Calculated properties

Calculations on the gas-phase oxidative addition WCp2 + HBr → WHCp2Br with ωB97X-D3(BJ) yield a Hirshfeld charge on the W in the first reactant of 0.20 e, a Br-H distance (reacting bond in the second reactant) of 1.42 Å, a Br-H Mayer bond order (reacting bond in the second reactant) of 0.99 and a Hirshfeld charge on the Br in the second reactant of -0.10 e.